DFT results

Ta<sub>5</sub>MoC<sub>5</sub> in P1 was studied in SOGGA, where its DOS near E<sub>F</sub> (about ±0.4 eV) equals 0.346 states/eV per atom.
Within AM05, HfZr<sub>4</sub>TiN<sub>6</sub> in Pm is found to have a DOS near E<sub>F</sub> (about ±0.4 eV) of 0.343 states/eV per atom.